First-principles data

NbRuCo2 in P4/mmm
functional: GGA-PBEsol
DOS within ~0.2 eV of EF: 1.022 states/eV per atom
mean Fermi velocity ⟨vF⟩: 3.354 10⁵ m/s
Hill-averaged shear modulus GH: 136.7 GPa
Hill-averaged Young's modulus: 351.3 GPa
elastic stiffness c11: 388.9 GPa
elastic stiffness c12: 238.5 GPa

TaNbMo2 intermetallic in No. 123
functional: GGA-PBEsol
DOS within ~0.2 eV of EF: 0.606 states/eV per atom
mean Fermi velocity ⟨vF⟩: 6.985 10⁵ m/s
Hill-averaged shear modulus GH: 89.95 GPa
Hill-averaged Young's modulus: 240.0 GPa
elastic stiffness c11: 414.1 GPa
elastic stiffness c12: 158.3 GPa

ZrPtGe (zirconium platinum germanide) in No. 216
functional: PBE0@PBE
theoretical Eg: 2.1 eV

antifluorite potassium sulfide, at 6 gigapascals
functional: PBE+D3
theoretical Eg: 3.0 eV

gold (Au) in No. 225, -1% isotropic strain within the (001) plane
functional: PW91
remark: doubtful
elastic strain energy: -0.027 meV atom⁻¹

zinc-blende CdTe in F-43m, +1.5% biaxial strain in the (001) plane, other dimensions held
functional: GW (G0W0@PBE)
theoretical smallest valence-to-conduction band gap at the same k-point: 1.236 eV
measured: unstrained CdTe (sphalerite, F-43m): band gap 1.5 eV (at Γ)

GaAlN2 (gallium aluminum nitride) in No. 160, [1-100] axis strained uniaxially by +0.5%
functional: HSE06@PBE
theoretical smallest valence-to-conduction band gap at the same k-point: 3.970 eV

boron subphosphide (B6P) in No. 166, -1.2% isotropic strain within the (0001) plane
functional: GGA-PBEsol
lattice parameter a: 5.898 Å
lattice constant c: 11.84 Å
density: 2.677 g/cm3
nearest-neighbor distance averaged over all atoms: 1.749 Å
minimum first-shell distance around B: 1.725 Å
longest center-to-vertex distance in the B coordination polyhedron: 1.886 Å
measured: unstrained B6P (R-3m): density 2.6 g/cm³ (crystal or theoretical maximum density); unstrained B6P (rhombohedral, R-3m): a = 5.984, c = 11.85 Å